First-principles data

crystal & system & functional & remark & log10 of the probability of reaction per impinging gas molecule at 300 °C, provided the layer does not block it \\
\hline
Ru(PF3)5* dissociation into Ru(PF3)4* and PF3* on H-precovered Ru(0001) (7.5 H/nm²) & 1.59 nm² surface supercell & harmonic transition-state theory on RPBE//rev-vdW-DF2 & the barrier may be too high, as the path starts above the reactants' lowest state; no saddle was found on the path; may be too fast, as any rise to the separated fragments isn't counted & -31.9 \\
reaction Ir(acac)(CO)2* → Ir(CH3C(O)CC(CH3)O)(CO)2* + H* on Ir(211) precovered with 1.6 acac per nm² & 1.82 nm² cell, acac: acetylacetonate & harmonic transition-state theory on r2SCAN+rVV10//rev-vdW-DF2 & the same calculation in rev-vdW-DF2 missed its lab check on clean surfaces' barriers; the layer has a lower arrangement that the search missed; the layer rearranges into a higher form than its reference, and a lower one may exist; the search may have missed a lower arrangement of the layer; may be too fast, as any rise to the separated fragments isn't counted & 0.0 \\
reaction HI* → H* + I* on Mo(110) precovered with 1.7 PhEt per nm² & 1.75 nm² cell, PhEt: ethylbenzene & harmonic transition-state theory on optB88-vdW//rev-vdW-DF2 & the same calculation in rev-vdW-DF2 missed its lab check on clean surfaces' barriers; the search may have missed a lower arrangement of the layer; any barrier to entering the layer is left out; the saddle is mainly another motion than the bond's breaking & 0.0 \\
surface reaction SiH2I2* → SiHI2* + H* over CoSi(100) (Co/Si termination) at an iPr-dad coverage of 0.6 per nm² & 1.56 nm² cell, iPr-dad: 1,4-diisopropyl-1,4-diazabutadiene & harmonic transition-state theory on r2SCAN+rVV10//rev-vdW-DF2 & the same calculation in rev-vdW-DF2 missed its lab check on clean surfaces' barriers; the slab's lower magnetic state isn't used & 0.0 \\